Computed values

| Crystal | Case | Functional | Remark | ¹¹⁵In NQCC (C_Q) [MHz] |
|---|---|---|---|---|
| amorphous InGaZnO4 of low density (5.53 g/cm³) | In atom (bonded to 5 O; 2.90 Å from the defect) at interstitial H (charge -1; as a hydroxyl; nearest metals Ga at 2.3 Å, Zn at 2.4 Å, Zn at 2.7 Å, Ga at 2.8 Å and In at 2.9 Å) | LAK on r²SCAN geometries | such values missed their lab check, which had only other elements; a learned potential made the glass; metals trap two of the electrons, and in HSE06 such forms are almost never as stable as charge +1 | -60 |